Simulation summary

A copper dopant on a silicon site (CuSi) in 4H-SiC (ground-state structure at each charge state q) was studied in DD-r2SCAN (remark: not checked against measurements), where its lowest principal value of the elastic dipole tensor for q = -2, EF = E_VBM (positive = expansive) equals 0.0 eV, its P2 (principal elastic dipole components ordered P1 ≤ P2 ≤ P3, positive = expansive), q = -2, EF = E_VBM equals 6.2 eV and its P_max(q = -2, EF = E_VBM), largest eigenvalue of the elastic dipole tensor (positive = expansion) equals 14.8 eV.

A hafnium dopant on an aluminum site (HfAl) in θ-Al2O3 (ground-state structure at each charge state q) was studied in HSE06 (remark: the supercell may bias an open shell's anisotropy; not checked against measurements), where its lowest principal elastic dipole moment at charge 0 (positive sign: defect expands the lattice) equals 10.4 eV, its median of the three elastic dipole tensor eigenvalues for the defect with charge 0 (positive when the crystal tends to expand) equals 15.5 eV and its highest principal component of the elastic dipole tensor, P_max (charge state 0, positive for expansion of the host) equals 19.2 eV.

Within HSEsol, a lanthanum dopant on a hafnium site (LaHf) in HfSiO4 (I4_1/amd) (ground-state structure at each charge state q) (remark: the supercell may bias an open shell's anisotropy; not checked against measurements) is found to have a lowest principal elastic dipole moment at charge 0 (positive sign: defect expands the lattice) of 24.0 eV, a median of the three elastic dipole tensor eigenvalues for the defect with charge 0 (positive when the crystal tends to expand) of 27.7 eV and a highest principal component of the elastic dipole tensor, P_max (charge state 0, positive for expansion of the host) of 31.5 eV.

Within DD-r2SCAN, a titanium dopant on a gallium site (TiGa) in ZnGaInO4 (P2/m) (cation-ordered structure, lowest-energy configuration for each charge state) (remark: not checked against measurements) is found to have a lowest principal value of the elastic dipole tensor for q = +1, EF = E_VBM (positive = expansive) of 1.0 eV, a P2 (principal elastic dipole components ordered P1 ≤ P2 ≤ P3, positive = expansive), q = +1, EF = E_VBM of 2.0 eV and a P_max(q = +1, EF = E_VBM), largest eigenvalue of the elastic dipole tensor (positive = expansion) of 8.3 eV.

Pd on Al's site in wurtzite AlN (P63mc) (in its lowest form at each charge) was studied in HSE06 (remark: not checked against measurements), where its lowest principal value of the elastic dipole tensor for q = +1, EF = E_VBM (positive = expansive) equals 6.7 eV, its P2 (principal elastic dipole components ordered P1 ≤ P2 ≤ P3, positive = expansive), q = +1, EF = E_VBM equals 6.9 eV and its P_max(q = +1, EF = E_VBM), largest eigenvalue of the elastic dipole tensor (positive = expansion) equals 6.9 eV.

Within HSE06, a nickel dopant on a titanium site (NiTi) in anatase TiO2 (ground-state structure at each charge state q) (remark: the supercell may bias an open shell's anisotropy; not checked against measurements) is found to have a lowest principal value of the elastic dipole tensor for q = -1, EF = E_VBM (positive = expansive) of -5.0 eV, a P2 (principal elastic dipole components ordered P1 ≤ P2 ≤ P3, positive = expansive), q = -1, EF = E_VBM of 2.0 eV and a P_max(q = -1, EF = E_VBM), largest eigenvalue of the elastic dipole tensor (positive = expansion) of 2.0 eV.

Within PBEsol, platinum at an interstitial site (Pt_i) in GaN (at the energy minimum of the migration path) (remark: not checked against measurements) is found to have a lowest principal elastic dipole moment at charge 0 (positive sign: defect expands the lattice) of 22.9 eV, a median of the three elastic dipole tensor eigenvalues for the defect with charge 0 (positive when the crystal tends to expand) of 23.4 eV and a highest principal component of the elastic dipole tensor, P_max (charge state 0, positive for expansion of the host) of 32.8 eV.

A tellurium dopant on an oxygen site (TeO) in β-Ga2O3 (ground-state structure at each charge state q) was studied in HSE06 (remark: not checked against measurements), where its lowest principal elastic dipole moment at charge 0 (positive sign: defect expands the lattice) equals 23.5 eV, its median of the three elastic dipole tensor eigenvalues for the defect with charge 0 (positive when the crystal tends to expand) equals 24.1 eV and its highest principal component of the elastic dipole tensor, P_max (charge state 0, positive for expansion of the host) equals 33.9 eV.

Zn on C's site in C (Fd-3m) (in its lowest form at each charge) was studied in HSE06, where its lowest principal value of the elastic dipole tensor for q = -1, EF = E_VBM (positive = expansive) equals 21.8 eV, its P2 (principal elastic dipole components ordered P1 ≤ P2 ≤ P3, positive = expansive), q = -1, EF = E_VBM equals 33.8 eV and its P_max(q = -1, EF = E_VBM), largest eigenvalue of the elastic dipole tensor (positive = expansion) equals 33.8 eV.

Within HSE06, a nickel dopant on a zinc site (NiZn) in ZnO (ground-state structure at each charge state q) (remark: not checked against measurements) is found to have a lowest principal elastic dipole moment at charge 0 (positive sign: defect expands the lattice) of -1.0 eV, a median of the three elastic dipole tensor eigenvalues for the defect with charge 0 (positive when the crystal tends to expand) of -0.5 eV and a highest principal component of the elastic dipole tensor, P_max (charge state 0, positive for expansion of the host) of 1.1 eV.

The complex formed by substitutional tin and substitutional aluminum (SnSi–AlSi) in Si (ground-state structure at each charge state q) was studied in DD-r2SCAN, where its lowest principal elastic dipole moment at charge 0 (positive sign: defect expands the lattice) equals 4.9 eV, its median of the three elastic dipole tensor eigenvalues for the defect with charge 0 (positive when the crystal tends to expand) equals 13.0 eV and its highest principal component of the elastic dipole tensor, P_max (charge state 0, positive for expansion of the host) equals 13.0 eV.

Within r2SCAN, an iridium dopant on a zirconium site (IrZr) in monoclinic ZrO2 (P2_1/c) (ground-state structure at each charge state q) (remark: the spin is unsure; the supercell may bias an open shell's anisotropy; not checked against measurements) is found to have a lowest principal value of the elastic dipole tensor for q = +1, EF = E_VBM (positive = expansive) of -10.6 eV, a P2 (principal elastic dipole components ordered P1 ≤ P2 ≤ P3, positive = expansive), q = +1, EF = E_VBM of -1.5 eV and a P_max(q = +1, EF = E_VBM), largest eigenvalue of the elastic dipole tensor (positive = expansion) of 5.3 eV.